- YRh4Zn8 (space group #139): DFT-r2SCAN permittivity at 633 nm (ε1) -2.9, permittivity at 633 nm (ε2) 11
- CaRh (space group #63): DFT-r2SCAN states at the Fermi level per eV per atom of its element (Ca 3d) 0.16, states at the Fermi level per eV per atom of its element (Rh 4d) 0.59
- C10H22PPt (space group #2): r2SCAN+rVV10 shifted to the HSE06 gap refractive index at 589 nm (at 35° from a) 1.74, refractive index at 589 nm (at 54° from b) 1.89, refractive index at 589 nm (nearly perpendicular to the ab plane) 1.89
- CaAu (space group #63): DFT-r2SCAN interband ε2 (0.5 eV) 27, interband ε2 (0.75 eV) 36, interband ε2 (1 eV) 28, interband ε2 (1.25 eV) 18, interband ε2 (1.5 eV) 12, interband ε2 (2 eV) 6.0